r²SCAN+rVV10 run on Pb4SnSe5 in R-3m finished: electron density-of-states effective mass = 0.34 m₀, effective density of states for electrons at T = 300 K = 4.9e+18 per cm³, energy distance from the lowest conduction band to the next = 0.97 eV, effective mass of a hole (m*_h) = 0.13 m₀, hole DOS effective mass = 0.26 m₀, valence band effective density of states N_v at 300 K = 3.4e+18 per cm³
r2SCAN run on InAu6Ge2 in C2/m, #12 finished: D(E_F) = 0.29 per eV per atom
r²SCAN+rVV10 run on CeAg3Cl7 in Cm finished: Cl 3p-band center vs. VBM (occupied states) = -2.82 eV
r2SCAN run on NiMn3P4 in Pm, #6 finished: heat of formation = -0.53 eV atom⁻¹